cubic MgPd$_4$(211) surface [#198]; r2SCAN; γ$_{surf}$ 1.52 J m-2
Ni12P5 [I4/m], (110) surface, no spin; r2SCAN; γ$_{surf}$ 1.60 J m-2